Calculated properties

HISS run on BaCuBi [P-6m2], (11-20) facet, 4.6-Å-thick slab finished: computed energy gap = 1.03 eV
LDA run on MgSnP [P4/nmm], (100) facet, 13.1-Å-thick slab finished: computed energy gap = 0.00 eV
PBEsol run on HfIn2 [Cmmm], (010) surface, 20.2 Å film finished: computed energy gap = 0.00 eV
r2SCAN run on BaCo6As4 [I4/mmm], (101) facet, 3.7-Å-thick slab finished: computed energy gap = 0.00 eV
PBEsol run on V2Cr2GaSe8 [Imm2] finished: computed energy gap = 0.00 eV
r²SCAN+D3(BJ)-ATM+SOC run on Au2Cu2SnSb [I4mm], (100) facet, 8.3-Å-thick slab finished: computed energy gap = 0.00 eV
r2SCAN run on Mg2LaInSi [I4mm], (100) facet, 8.8-Å-thick slab finished: computed energy gap = 0.00 eV
LDA run on Mg3Sc4Al [P4/mmm], (110) facet, 12.3-Å-thick slab finished: computed energy gap = 0.00 eV